Computed values

When YCsO2 [#194] is calculated with a calculation of effective masses (r²SCAN on HSE06's structure, without spin-orbit coupling), the mh* along the lightest direction is 0.99 m0, the hole effective mass in the heaviest direction is 3.42 m0, the VB1–VB2 splitting at the VBM is 0.19 eV, the minimum energy separation to the next conduction band for states near the CBM is 0.32 eV, the minimum splitting between the top two valence bands near the VBM is 0.09 eV and the abs(Ec↑ − Ec↓) is 0.00 eV. We ran r²SCAN+rVV10 on HgAgY [#187] and found that its average volume per atom is 22.3 Å³ per atom. When monoclinic Nb2SrO6 is calculated with r²SCAN, of the electrons alone, at long wavelengths, the real part of the refractive index is 2.172 and the birefringence δ is 0.178. We ran r2SCAN meta-GGA on Mg6SbAsN2 [#225] (remark: without LO-TO splitting) and found that its highest phonon wavenumber at q = 0 (without LO–TO splitting) is 506 cm-1. We ran DFT (PBEsol) on RhYbCaH6 [#216] and found that its D_calc is 6.03 g/cm3 and its Fermi-level density of states is 0.27 per eV per atom. We ran r2SCAN meta-GGA on BiNdO4 [#15] and found that its ion-clamped dielectric constant is 5.22, its lowest Γ-point optical vibrational wavenumber is 93 cm-1, its frequency of the highest optical mode at the Γ point (LO–TO splitting included) is 647 cm-1 and its mean wavenumber of the polar vibrational modes is 185 cm-1. When Pb3PdBa [#107] is calculated with r2SCAN meta-GGA, the plasma energy ħω_p (r2SCAN) is 4.30 eV, the line resistivity at 8 nm linewidth and 300 K (square cross-section, r2SCAN) is 46.3 μΩ·cm, the electrical resistivity due to phonon scattering at 77 K, calculated with Ziman's formula and the r2SCAN functional is 6.59 μΩ·cm, the temperature coefficient of resistivity (TCR) due to electron-phonon scattering at 300 K, calculated with r2SCAN is 0.339 % per K, the electron transport lifetime τtr at 300 K (Drude model, r2SCAN) is 9.2 fs and the maximum-to-minimum directional resistivity ratio from the r²SCAN functional is 2.01. We ran DD-r²SCANH with spin-orbit coupling on LuY(BO3)2 [R-3] and found that its calculated energy band gap is 8.72 eV.